r²SCAN+D4 run on GaGe3As in R-3m finished: conduction-band density of states effective mass = 0.36 mₑ, minimum CB to CB+1 separation ΔE_min around the CBM = 0.09 eV, electron effective mass in the lightest direction = 0.09 mₑ, maximum directional electron effective mass = 1.82 mₑ, splitting between the lowest and next conduction bands at the conduction band minimum = 0.25 eV, hole DOS mass = 0.88 mₑ
r²SCAN+rVV10 run on NbOI2 in C2 finished: conduction-band density of states effective mass = 2.075 mₑ, electron effective mass in the lightest direction = 0.47 mₑ, maximum directional electron effective mass = 11.633 mₑ, splitting between the lowest and next conduction bands at the conduction band minimum = 0.53 eV, hole DOS mass = 4.987 mₑ, minimum eigenvalue of the hole effective-mass tensor = 1.158 mₑ
DFT (r2SCAN) run on Cd3(BO3)2 (cadmium orthoborate) in C2/m finished: conduction-band density of states effective mass = 0.41 mₑ, electron effective mass in the lightest direction = 0.39 mₑ, maximum directional electron effective mass = 0.46 mₑ, splitting between the lowest and next conduction bands at the conduction band minimum = 3.56 eV, hole DOS mass = 2.71 mₑ, minimum eigenvalue of the hole effective-mass tensor = 1.06 mₑ
r²SCAN+rVV10 run on InSeCl (indium selenide chloride) in P21/m finished: conduction-band density of states effective mass = 0.96 mₑ, electron effective mass in the lightest direction = 0.43 mₑ, maximum directional electron effective mass = 0.59 mₑ, splitting between the lowest and next conduction bands at the conduction band minimum = 0.00 eV, hole DOS mass = 1.41 mₑ, minimum eigenvalue of the hole effective-mass tensor = 0.33 mₑ
DFT (r2SCAN) run on BaZnO2 in P3121 finished: conduction-band density of states effective mass = 0.40 mₑ, electron effective mass in the lightest direction = 0.38 mₑ, maximum directional electron effective mass = 0.42 mₑ, splitting between the lowest and next conduction bands at the conduction band minimum = 1.59 eV, hole DOS mass = 4.77 mₑ, minimum eigenvalue of the hole effective-mass tensor = 3.85 mₑ
r²SCAN+rVV10 run on demicheleite-(I) (BiSI) in Pnma finished: conduction-band density of states effective mass = 1.18 mₑ, electron effective mass in the lightest direction = 0.24 mₑ, maximum directional electron effective mass = 1.41 mₑ, splitting between the lowest and next conduction bands at the conduction band minimum = 0.10 eV, hole DOS mass = 4.23 mₑ, minimum eigenvalue of the hole effective-mass tensor = 0.90 mₑ
DFT (r2SCAN) run on cubic K2Sn2O3 finished: conduction-band density of states effective mass = 2.51 mₑ, electron effective mass in the lightest direction = 0.95 mₑ, maximum directional electron effective mass = 0.95 mₑ, splitting between the lowest and next conduction bands at the conduction band minimum = 0.21 eV, hole DOS mass = 0.26 mₑ, minimum eigenvalue of the hole effective-mass tensor = 0.27 mₑ
r²SCAN+rVV10 run on NaTlSb2S4 in C2 finished: conduction-band density of states effective mass = 1.35 mₑ, electron effective mass in the lightest direction = 0.44 mₑ, maximum directional electron effective mass = 2.60 mₑ, splitting between the lowest and next conduction bands at the conduction band minimum = 0.37 eV, hole DOS mass = 0.41 mₑ, minimum eigenvalue of the hole effective-mass tensor = 0.24 mₑ
DFT (r2SCAN) run on CaFe2O4-type strontium scandate finished: conduction-band density of states effective mass = 0.99 mₑ, electron effective mass in the lightest direction = 0.54 mₑ, maximum directional electron effective mass = 1.67 mₑ, splitting between the lowest and next conduction bands at the conduction band minimum = 0.59 eV, hole DOS mass = 3.78 mₑ, minimum eigenvalue of the hole effective-mass tensor = 2.10 mₑ
DFT (r2SCAN) run on YAgSe2 in P-421m finished: conduction-band density of states effective mass = 0.41 mₑ, electron effective mass in the lightest direction = 0.37 mₑ, maximum directional electron effective mass = 0.47 mₑ, splitting between the lowest and next conduction bands at the conduction band minimum = 0.31 eV, hole DOS mass = 0.57 mₑ, minimum eigenvalue of the hole effective-mass tensor = 0.58 mₑ
r²SCAN+rVV10 run on Mg3Ga4Se9 in P-3m1 finished: conduction-band density of states effective mass = 0.16 mₑ, electron effective mass in the lightest direction = 0.13 mₑ, maximum directional electron effective mass = 0.26 mₑ, splitting between the lowest and next conduction bands at the conduction band minimum = 0.36 eV, hole DOS mass = 4.21 mₑ, minimum eigenvalue of the hole effective-mass tensor = 1.52 mₑ
r²SCAN+D4 run on LiIBr2 in P42/m finished: conduction-band density of states effective mass = 4.37 mₑ, minimum CB to CB+1 separation ΔE_min around the CBM = 0.05 eV, electron effective mass in the lightest direction = 0.57 mₑ, maximum directional electron effective mass = 5.31 mₑ, splitting between the lowest and next conduction bands at the conduction band minimum = 0.13 eV, hole DOS mass = 1.53 mₑ